1. trigonal Al<sub>3</sub>N<sub>2</sub>P (P3m1): PET-OMat-S (machine-learned potential) (remark: without LO-TO splitting) highest Γ-point phonon frequency 741 cm⁻¹
2. In6P5As (R3): DFT-PBE electron band mass 0.03 m_0